We ran LDA on the tetragonal U2Ir2Sn (100) surface [P4/mbm, no. 127] (7.6 Å slab) and found that its WF is 3.6 eV. When the (110) surface of Fe4ZnGa [C2/m] (3.5 Å film) is calculated with PBEsol, the WF is 4.0 eV.